Simulation summary

- Li5NBr2 (Immm, orthorhombic): r2SCAN+rVV10 ⁷Li quadrupolar coupling constant 0.734 MHz